Computed values

Q: What does r2SCAN+rVV10 give for the reaction W-O + HBr → W-Br + H-O of one molecule with one W-O bond in amorphous WO$_{3}$ network (at one 1.7 Å bond picked for a low transition state, with the attacked W bonded to 4 O, and the leaving O to 1 W) (remark: a learned potential made the glass; its cells are open ones, with large voids)?
A: The calculated E$_{g}$ (Γ point, unreacted cell without the molecule) is 2.69 eV.

Q: What does LAK on r2SCAN geometries give for an O atom (bonded to 2 In and 2 Zn at 1.98 to 2.20 Å) in In-Zn-O in the amorphous phase (In:Zn at. ratio 1:5) (pristine, quenched model 3) (remark: such values missed their lab check; a learned potential made the glass; the sign means little, as η is near 1)?
A: The ¹⁷O quadrupole coupling constant (C_Q) is -2.84 MHz.

Task: estimate the optB88-vdW on rev-vdW-DF2 geometries result for an ordered monolayer of the thiol C4H10S (R-SH → RS* + ½ H2, R = butyl) on bare CoSi2(111), ending in a Si-Co-Si trilayer (molecular coverage 3.28 nm⁻², 2 per periodic cell) (remark: this kind of calculation missed its lab check; such changes were mostly too negative; noisy by about 0.05 eV).
Answer: ΔΦ -1.48 eV

Task: estimate the PBEsol result for polar orthorhombic (Pca21) HfO2 with Mg on 6.25% of the cation sites and compensating vacancies on 3.12% of the O sites ((111) film at +2% biaxial strain, one quasi-random Hf30Mg2O62 cell, uniform polarization reversal through the tetragonal structure) (remark: the same calculation in r2SCAN+rVV10 missed its lab check; the tetragonal structure is distorted; real films switch at far lower fields).
Answer: intrinsic E$_{c}$ from the steepest slope of the path (forward) 12.2 MV/cm and homogeneous-switching coercive field from the path's steepest slope, backward 15.2 MV/cm

Task: estimate the r2SCAN+rVV10 result for one Ne atom in amorphous SiOCN with 11% H (modelled as Si40O40N18C10H14) (at one cell's bottleneck, in a ring of 8 Si, 2 C, 1 N and 5 O atoms, centred 2.07 Å from the nearest atom of the undisturbed glass, closest contact Ne to H 2.28 Å) (remark: not checked against measurements; the glass is a bond-switching model).
Answer: E$_{a}$ for permeation (highest transition state on the easiest route through the glass vs. the free gas) 0.35 eV, migration energy E$_{m}$ (deepest site to the peak of the lowest-barrier path across the glass) 0.50 eV and zero-point energy correction to the permeation barrier 0.02 eV

Task: estimate the B3LYP-D4/C-PCM result for the first intermediate in the aqueous cleavage of the Si-O bond of SiF2-O in the ring SiF2O(SiH2O) (a cluster model of strained SiO2) by H3PO4 (3 further explicit waters, etchant at 1 mol/L, associative path; at this point: adduct).
Answer: internuclear distance of the scissile Si–O bond to the leaving group 1.703 Å

Task: estimate the LAK on r2SCAN geometries result for a Ga atom (bonded to 4 O at 1.81 to 1.91 Å) in amorphous In-Ga oxide (In:Ga = 1:5) (defect-free, quenched sample 6) (remark: such values missed their lab check; a learned potential made the glass).
Answer: ⁷¹Ga QCC (C_Q) 26.8 MHz

Q: What does HSE06 on r2SCAN+rVV10 geometries give for polar orthorhombic (Pca21) HfO2 with Gd on 12.5% of the cation sites and compensating vacancies on 3.12% of the O sites (clamped to the polar phase's (001) plane at +2% biaxial strain, in its own lowest orientation, one quasi-random Hf28Gd4O62 cell) (remark: not checked against measurements; 4f levels left out)?
A: The calculated VBM–CBM gap (counting any defect levels) is 5.39 eV.

Task: estimate the RPBE on rescaled r2SCAN geometries result for B trapped at a vacancy in Ta (Im-3m) (B next to 9 Ta, including the vacancy's formation, B taken from α-rhombohedral B) (remark: not checked against measurements).
Answer: solution energy without ZPE correction 1.83 eV

Task: estimate the HSE06 on r2SCAN geometries result for an O atom (bonded to 3 Ga; 3.51 Å from the defect) at an O vacancy (charge +2; the missing O was bonded to 1 In, 2 Ga and 1 Zn; nearest metals In at 2.0 Å, Ga at 2.3 Å, Zn at 2.4 Å, Ga at 2.4 Å and In at 2.7 Å) in amorphous In-Ga-Zn oxide (In:Ga:Zn = 1:3:2) (remark: such values missed their lab check; a learned potential made the glass; includes a lasting rearrangement of the glass).
Answer: ¹⁷O quadrupole coupling constant (C_Q) 5.26 MHz

Task: estimate the rev-vdW-DF2 result for an ordered monolayer of the thiol C4H10S (R-SH → RS* + ½ H2, R = butyl) on bare (001) facet of the β polymorph of Mo$_{2}$N (molecular coverage 3.69 nm⁻², 2 per periodic cell) (remark: r2SCAN+rVV10's magnetism here may be an artefact).
Answer: number of gauche defects in the tails 0 per cell, average number of molecule–surface bonds 4 per molecule and mean bond length between adsorbate S and surface Mo 2.58 Å

Task: estimate the HSE06 ΔSCF on r2SCAN+rVV10 geometries result for a C atom (in C3H8N; bonded to 3 H and N) of the adsorbed product of the step Hf(NEtMe)4 → Hf(NEtMe)3* + NEtMe* on pristine (0001) facet of β-phase Si$_{3}$N$_{4}$ (coverage 0.67 × 10¹⁴ cm⁻²) (remark: not checked against measurements; the surface is metastable, as it has a lower form; the product may have lower forms).
Answer: C 1s CLS referenced to C bonded to 3 H and N in free Hf(NMeEt)4, average of 4 like atoms -0.40 eV

Task: estimate the r2SCAN result for an O atom (bonded to 2 Ga and 1 Zn; 3.39 Å from the defect) at an O vacancy (charge 0; the missing O was bonded to 1 Ga and 2 Zn; nearest metals Ga at 1.5 Å, Zn at 1.6 Å, Zn at 2.5 Å, Ga at 3.2 Å and Ga at 3.5 Å) in Ga-Zn-O in the amorphous phase (Ga:Zn at. ratio 5:1) (remark: not checked against measurements; a learned potential made the glass; with the core hole its sign may differ).
Answer: O 1s binding energy shift in the initial-state approximation, relative to the O mean in the pristine film -0.30 eV and ΔE$_{B}$(O 1s, initial state) with respect to the same site in the defect-free cell 0.06 eV

Q: What does LDA on r2SCAN+rVV10 geometries give for the TiN/o-Hf$_{0.5}$Zr$_{0.5}$O$_{2}$/TiN stack in short circuit ((001)-oriented Pca2_1 film, Ti-terminated (111) electrodes) (8 cation layers thick, ordered alloy, rock-salt TiN strained to match the film, abrupt interfaces, single domain, polarization referenced to cubic fluorite, 1/6 extra O per outermost cation at the top interface, polarization pointing toward that interface) (remark: the same calculation in HSE06 missed its lab check; sensitive to spin)?
A: The n-type SBH (polarization away from the interface) is 0.77 eV and the conduction-band offset from the electrode Fermi level (P toward the interface) is 0.60 eV.

Q: What does harmonic transition-state theory on r2SCAN+rVV10//rev-vdW-DF2 give for the reaction CH3CH2I* → CH2CH2I* + H* on Rh(111) precovered with 1.3 hfac per nm² (1.57 nm² cell, hfac: hexafluoroacetylacetonate) (remark: the same calculation in rev-vdW-DF2 missed its lab check on clean surfaces' barriers; any barrier to entering the layer is left out; the slab's lower magnetic state isn't used; further bonds break past the saddle)?
A: The log10 of the probability of reaction per impinging gas molecule at 300 °C, provided the layer does not block it is 0.0.

Q: What does ωB97X-D3(BJ) give for the protonolysis reaction W(NH$_{2}$)$_{2}$Cl$_{4}$(g) + NH$_{3}$(g) → W(NH$_{2}$)$_{3}$Cl$_{3}$(g) + HCl(g)?
A: The molar entropy of the transition structure for elementary step 2 of 2 on the singlet PES relative to the separated reactants (298 K, 1 bar) is -141.0 J/(mol K) and the ZPE contribution to ΔH‡ referenced to infinitely separated reactants (singlet channel, step 2 of 2) is -4.6 kJ/mol.

Q: What does ωB97X-D3(BJ) give for the transition state of the gas-phase abstraction Ni(Me-amd)2 + H → Ni(CH3NC(CH3)NCH2)(Me-amd) + H2 (doublet path; Me-amd: N,N'-dimethylacetamidinate) (remark: spin-contaminated)?
A: The imaginary frequency magnitude is 899 cm-1, the additional inter-reactant Ni–H bond distance is 1.54 Å, the MBO of the extra Ni–H bond between the two reactants is 0.48, the net Hirshfeld charge on the first reactant moiety is -0.02 e and the excess of spin-up over spin-down electrons on the first reactant's atoms is 0.98.

Q: What does HSE06-D3//r2SCAN+rVV10 give for EtSH adsorbed on α-cristobalite SiO2(101) with 4.9 Si-H per nm² (adsorbed as the whole molecule, 0.61 per square nanometre) (remark: not checked against measurements)?
A: The adsorption energy (negative if bound) is -0.37 eV.

Task: estimate the HSE06 on r2SCAN geometries (VASP) result for Ag replacing Cd at the I$_{2}$ fault, (0001) plane, in CdSe (No. 186) (q = -1) (remark: not checked against measurements; uncertain by about 0.01 eV from the potential step across the fault).
Answer: dopant segregation energy at the site closest to the fault plane, taken from the side of the polar fault with the lower dopant energy, negative values meaning segregation is favored 0.013 eV and dopant segregation energy at the most favorable site near the fault, taken from the side of the polar fault with the lower dopant energy, negative values meaning segregation is favored -0.003 eV

Task: estimate the harmonic transition-state theory on optB88-vdW//rev-vdW-DF2 result for the reaction Ru(C6H6)* → Ru(cyclo[CCHCHCHCHCH])* + H* on Ru(0001) (remark: the same calculation in rev-vdW-DF2 missed its lab check on barriers; an adsorbate's ring lies on the surface, and has nearly left its metal).
Answer: log10 of the reverse reaction rate per site in s⁻¹ at unit coverages and 300 °C 2.5

Task: estimate the PW6B95-D3(BJ)//ωB97X-D3(BJ) result for the ligand redistribution TaI$_{5}$(g) + BCl$_{3}$(g) → TaClI$_{4}$(g) + BCl$_{2}$I(g) (remark: not checked against measurements).
Answer: H(TS) − ΣH(isolated starting reactants) at 298 K for step 2 of 2 on the singlet path 8.9 kJ/mol

Task: estimate the PBE0-D3(BJ) on r2SCAN+rVV10 geometries result for the reaction Hf-O + HCl → Hf-Cl + H-O of one molecule with one Hf-O bond in amorphous HfAl$_{2}$O$_{5}$ network (one site picked for a low TS, d(Hf–O) = 2.3 Å, CN(attacked Hf) = 7 O, CN(leaving O) = 2 Al + 1 Hf, angles to the bond at O = 99°, 128°) (remark: a learned potential made the glass).
Answer: calculated E$_{g}$ (Γ point, unreacted cell without the molecule) 6.58 eV

Q: What does r2SCAN give for Si (No. 194) (hexagonal-diamond structure, in shear on (0001) along [2-1-10], other stresses relaxed) (remark: on a k-mesh that may miss the band edges)?
A: The calculated E$_{g}$ at 17.5% strain in shear is 0.00 eV, the calculated E$_{g}$ at 21% strain in shear is 0.00 eV, the calculated E$_{g}$ at 24.5% strain in shear is 0.00 eV, the calculated E$_{g}$ at 28% strain in shear is 0.00 eV and the calculated E$_{g}$ at 31.5% strain in shear is 0.00 eV.

Task: estimate the RPBE//r2SCAN+rVV10 result for the etch step (*C)3Si• + NF3(g) → (*C)3SiF + NF2(g) (the dangling bond taking F from NF3) on H/4H-SiC(0001) at a coverage of one H on every surface Si site (simulation box with 0.98 nm² in-plane area) (remark: r2SCAN+rVV10 missed its lab check on barriers; on the hexagonally stacked one of this polytype's two terraces; semilocal DFT tends to lower or remove radicals' barriers).
Answer: ΔE‡ relative to the adsorbed reactants 0.08 eV, barrier height relative to the separated reactants 0.13 eV, reverse energy barrier ΔE‡ relative to an intermediate 3.74 eV and overall E$_{a}$ (max. rise from any state to a later one, incl. desorption) 0.13 eV